First-principles data

HSE06-D3(BJ) on r²SCAN+rVV10 geometries gives single S atom on free-standing 1H-WSe₂ (monolayer), two Se vacancies, one per face, at the shortest possible distance (remark: barely checked against measurements) an energy required to remove the atom from its most stable site to the free-atom state of 6.42 eV and an energy of the most stable site referenced to the pristine-sheet adatom of -4.68 eV. DD-PBE0 predicts that an O vacancy holding one H in amorphous In-La oxide (In:La = 5:1) (E_F = E_C, 5 sampled sites capable of trapping electrons) (remark: a learned potential made the glass; not checked against measurements) has a fraction of sites with stable charge state +1 of 100 %.